Computed values

* germanium, substitutional Bi atom adjacent to a substitutional C atom, at the experimental lattice parameters, charge state +1, C_3v symmetry: RPBE mean C–Ge distance over 3 neighbors of the defect C atom in a 64-site cell with one k-point 2.075 angstrom